TiNb3N4 (Pm-3m), Nb 3d core level, reference: niobium, in space group 229 / r2SCAN / Fermi-level-referenced binding energy (BE): 204.27 eV / XPS binding energy shift: 1.97 eV / initial-state shift: 2.22 eV / relaxation contribution to the binding energy shift: -0.25 eV
V5Si3 (I4/mcm), 2p core orbital of vanadium, reference: vanadium, in space group 229 / r2SCAN / Fermi-level-referenced binding energy (BE): 512.49 eV / XPS binding energy shift: 0.39 eV / initial-state shift: 0.35 eV / relaxation contribution to the binding energy shift: 0.04 eV
Ti5Al2C3 (R-3m), 2p core orbital of aluminum, reference: aluminium, in space group 225 / r2SCAN / Fermi-level-referenced binding energy (BE): 71.80 eV / XPS binding energy shift: -0.90 eV / initial-state shift: -1.01 eV / relaxation contribution to the binding energy shift: 0.12 eV
ZrTiN2 (P4/mmm), Zr 3d5/2 core level / HSE06 / Fermi-level-referenced binding energy (BE): 178.62 eV
SrPdPtSi2 (I-4m2), 2p3/2 core orbital of silicon / HSE06 / Fermi-level-referenced binding energy (BE): 99.23 eV
Zr2Fe (I4/mcm), Fe 2p3/2 core level / HSE06 / Fermi-level-referenced binding energy (BE): 705.40 eV
MnRh4Zn5 (C2/m), Rh 3d core level, reference: rhodium, in space group 225 / r2SCAN / Fermi-level-referenced binding energy (BE): 306.56 eV / XPS binding energy shift: -0.64 eV / initial-state shift: -0.94 eV / relaxation contribution to the binding energy shift: 0.30 eV
Y2Pt2Sn (C2/c), 3d core orbital of yttrium, reference: yttrium, in space group 194 / r2SCAN / Fermi-level-referenced binding energy (BE): 156.37 eV / XPS binding energy shift: 0.57 eV / initial-state shift: 0.33 eV / relaxation contribution to the binding energy shift: 0.24 eV
B2 NiAl (Pm-3m), 2p3/2 core orbital of aluminum / HSE06 / Fermi-level-referenced binding energy (BE): 72.58 eV
CaRh2Ga3 (Cmcm), 2p core orbital of calcium, reference: calcium, in space group 225 / r2SCAN / Fermi-level-referenced binding energy (BE): 345.75 eV / XPS binding energy shift: -0.45 eV / initial-state shift: -0.81 eV / relaxation contribution to the binding energy shift: 0.36 eV
Si3C (P-4m2), 1s core orbital of carbon / HSE06 (remark: The crystal has few states at the Fermi level, so the lifted electron may raise that level in the supercell, and the energy with it. In r2SCAN such crystals' lines lay up to 0.8 eV above those with the electron taken out) / Fermi-level-referenced binding energy (BE): 283.28 eV
L12 VIr3, 2p core orbital of vanadium, reference: vanadium, in space group 229 / r2SCAN / Fermi-level-referenced binding energy (BE): 513.58 eV / XPS binding energy shift: 1.48 eV / initial-state shift: 1.59 eV / relaxation contribution to the binding energy shift: -0.11 eV
Hf5Si3 (P63/mcm), 2p core orbital of silicon, reference: silicon, in space group 227 / r2SCAN / Fermi-level-referenced binding energy (BE): 98.37 eV / XPS binding energy shift: -0.42 eV / initial-state shift: -0.18 eV / relaxation contribution to the binding energy shift: -0.25 eV
Y3Pd5 (Cmcm), 3d core orbital of palladium, reference: palladium, in space group 225 / r2SCAN / Fermi-level-referenced binding energy (BE): 336.44 eV / XPS binding energy shift: 1.36 eV / initial-state shift: 0.66 eV / relaxation contribution to the binding energy shift: 0.70 eV
Mg6Al7 (R-3m), 2p core orbital of magnesium, reference: magnesium, in space group 194 / r2SCAN / Fermi-level-referenced binding energy (BE): 49.64 eV / XPS binding energy shift: 0.14 eV / initial-state shift: 0.03 eV / relaxation contribution to the binding energy shift: 0.11 eV
δ-Ni2Al3, 2p3/2 core orbital of nickel / HSE06 / Fermi-level-referenced binding energy (BE): 850.99 eV
Ir3Si (I4/mcm), 2p core orbital of silicon, reference: silicon, in space group 227 / r2SCAN / Fermi-level-referenced binding energy (BE): 99.81 eV / XPS binding energy shift: 1.02 eV / initial-state shift: 1.07 eV / relaxation contribution to the binding energy shift: -0.05 eV
MnP-type PdSi (Pnma), Si 2p core level, reference: silicon, in space group 227 / r2SCAN / Fermi-level-referenced binding energy (BE): 99.74 eV / XPS binding energy shift: 0.95 eV / initial-state shift: 1.49 eV / relaxation contribution to the binding energy shift: -0.54 eV
TiRu7O16 (Immm), Ru 3d core level, reference: ruthenium, in space group 194 / r2SCAN / Fermi-level-referenced binding energy (BE): 280.68 eV / XPS binding energy shift: 0.68 eV / initial-state shift: 0.79 eV / relaxation contribution to the binding energy shift: -0.11 eV
A15 Mo3Ir, 3d core orbital of molybdenum, reference: molybdenum, in space group 229 / r2SCAN / Fermi-level-referenced binding energy (BE): 227.65 eV / XPS binding energy shift: -0.25 eV / initial-state shift: -0.02 eV / relaxation contribution to the binding energy shift: -0.23 eV
Co2C (Pnnm), 2p core orbital of cobalt, reference: CoTe2, in space group 164 / r2SCAN / Fermi-level-referenced binding energy (BE): 778.22 eV / XPS binding energy shift: 0.16 eV / initial-state shift: 0.50 eV / relaxation contribution to the binding energy shift: -0.34 eV
C15 TaV2, 4f core orbital of tantalum, reference: tantalum, in space group 229 / r2SCAN / Fermi-level-referenced binding energy (BE): 21.76 eV / XPS binding energy shift: 0.16 eV / initial-state shift: 0.05 eV / relaxation contribution to the binding energy shift: 0.11 eV
Ti2AlC MAX phase (P63/mmc), 2p core orbital of titanium, reference: titanium, in space group 194 / r2SCAN / Fermi-level-referenced binding energy (BE): 453.80 eV / XPS binding energy shift: 0.00 eV / initial-state shift: -0.27 eV / relaxation contribution to the binding energy shift: 0.28 eV
D022 NbPd3 (I4/mmm), Nb 3d core level, reference: niobium, in space group 229 / r2SCAN / Fermi-level-referenced binding energy (BE): 204.09 eV / XPS binding energy shift: 1.79 eV / initial-state shift: 2.05 eV / relaxation contribution to the binding energy shift: -0.26 eV